## bare TiN(100) surface, reaction [C6H6N]* + Ru(cymene)(chd) → [C6H6N]Ru(cymene)* + chd (Ru(cymene)(chd) = (1,3-cyclohexadiene)(p-cymene)ruthenium) at a full inhibitor layer of aniline (bound by aniline → C6H6N* + ½ H2; 4.5 per nm²), less one molecule per cell,, surface cell area 1.78 nm²
optB88-vdW//r2SCAN+rVV10 results
remark: not checked against measurements; a spectator ligand has slipped on or left its metal; an unconfirmed saddle
E_TS − E(separated reactants): 1.48 eV

## bare Ru(0001), reaction Ir(MeCp)(chd) → Ir(chd)* + MeCp* (Ir(MeCp)(chd) = (1,3-cyclohexadiene)(methylcyclopentadienyl)iridium), 1.01 nm² cell
r2SCAN+rVV10 results
remark: this method missed its lab check on barriers; a higher saddle may lie on the way; crowded by its periodic images
E_TS − E(separated reactants): -3.39 eV

## amorphous SiO2 with 4.1 OH per nm², reaction O-H* + Hf(NMe2)4 → O-Hf(NMe2)3* + HNMe2 (Hf(NMe2)4 = tetrakis(dimethylamido)hafnium) at a full inhibitor layer of octylphosphonic acid (bound by OctPO3H2 + OH* → PC8H18O3* + H2O; 4.1 per nm²), less one molecule per cell,, 1.45 nm² cell
optB88-vdW//r2SCAN+rVV10 results
remark: not checked against measurements; an unconfirmed saddle; one patch of a glass that a learned potential made; the reference layer relaxed to a lower form; the slab has a lower form
E_TS − E(separated reactants): 0.21 eV
activation barrier relative to the adsorbed state: 1.31 eV

## amorphous HfO2 with 6.7×10¹⁴ OH/cm², reaction O-[C3H9Si]* + GaCl3 → O-GaCl2* + [C3H9Si]Cl at a full inhibitor layer of (dimethylamino)trimethylsilane (bound by SiMe3(NMe2) + H* → SiC3H9* + C2H7N; 2.5 per nm²), surface cell area 1.19 nm²
ωB97M-V//r2SCAN+rVV10 results
remark: not checked against measurements; one patch of a glass that a learned potential made
E_TS − E(separated reactants): -0.08 eV
activation barrier relative to the adsorbed state: 2.01 eV
reaction energy from the separated reactants to the adsorbed products: -1.50 eV
overall reaction energy, separated reactants to separated products: -1.08 eV

## pristine W(110), reaction Y(MeCp)3 → C18H20Y* + H* (by C-H scission; Y(MeCp)3 = tris(methylcyclopentadienyl)yttrium) at a full inhibitor layer of (dimethylamino)trimethylsilane (bound by SiMe3(NMe2) → SiC5H14N* + ½ H2; 2.0 per nm²), less one molecule per cell,, surface cell area 1.48 nm²
optB88-vdW//r2SCAN+rVV10 results
remark: not checked against measurements
E_TS − E(separated reactants): -1.12 eV
activation barrier relative to the adsorbed state: 1.18 eV
change in transition-state energy on inhibition, inhibited minus uninhibited, most favourable site on each surface: 1.85 eV
reaction energy from the separated reactants to the adsorbed products: -2.27 eV

## bare Cu(111), reaction HfCp(OMe)3 → Hf(C5H5)(OMe)2* + OMe* (HfCp(OMe)3 = (cyclopentadienyl)trimethoxohafnium) at a full inhibitor layer of aniline (bound by aniline → C6H6N* + ½ H2; 5.4 per nm²), 1.48 nm² cell
r2SCAN+rVV10 results
remark: not checked against measurements; a structure isn't fully relaxed; a surface atom is drawn up, over an unknown barrier; from a constrained structure, not a true saddle
E_TS − E(separated reactants): 2.78 eV
activation barrier relative to the adsorbed state: 3.31 eV
change in transition-state energy on inhibition, inhibited minus uninhibited, most favourable site on each surface: 3.53 eV